Computed values

When La2Pt3AgSi4 [P-4m2, No. 115] is calculated with PET-OMat-S (machine-learned potential), the B_0 is 129 GPa.